Ru2NiSn (P4/mmm) by PBEsol+DMFT → calculated band gap Eg 0.00 eV
ordered ZnSn0.5Si0.5WO6 (P-3) by M11 → calculated band gap Eg 9.39 eV